- carbon in Fd-3m, cubic, niobium on a lattice site (Nb_C), N↑ − N↓ equivalent to 1 μB at q = 0 and 2 μB at q = -1: HSE06 hybrid DFT (remark: such values missed their lab check) ΔE_rel at q = 0, initial geometry q = -1 0.05 eV, Huang–Rhys factor in charge state 0, starting from the geometry of charge state -1 0.70, ħΩ (charge 0, 0/-1 configuration coordinate) 71 meV, ΔE_rel at q = -1, initial geometry q = 0 0.06 eV, Huang–Rhys factor in charge state -1, starting from the geometry of charge state 0 0.74, ħΩ (charge -1, 0/-1 configuration coordinate) 76 meV